Computed values

HfTiSi2 (Pmc21)
functional: r2SCAN+SOC
density of states within about 0.2 eV of the Fermi level: 0.251 states/eV per atom

Sn2S2SeTe (P3m1), neutral Sn-on-Te antisite, under -0.75% of biaxial strain in the (0001) plane (on the ordered crystal's own axes), 24-atom cell, from the pure elements
functional: LDA
remark: doubtful: it includes the strain energy of another functional's geometry
defect formation energy: -0.11 eV

VLiO₂ (R-3m)
functional: PW91
remark: doubtful: it includes the strain energy of another functional's geometry
energy of formation: -2.23 eV/atom

Nb₂CN (Pmmn), (001) surface plane, 12.5 Å film
functional: PBEsol
density of states within about 0.2 eV of the Fermi level: 0.448 states/eV per atom

ordered Ge₀.₇₅Si₀.₂₅O₂ (C2), neutral vacant Ge site (site 2 of 2), 24-atom cell, from the pure elements
functional: PBE
defect formation energy: 8.69 eV

In₂NAs (R3m)
functional: PBE
density of states within about 0.4 eV of the Fermi level: 0.176 states/eV per atom

Mo₂WSi₆ (C222), (001) surface plane, 13.2 Å film
functional: WC
remark: doubtful: it includes the strain energy of another functional's geometry
surface energy: 2.20 J/m2

TaNb3Co8 (R3m)
functional: PBE
remark: doubtful: it includes the strain energy of another functional's geometry
energy of formation: -0.16 eV/atom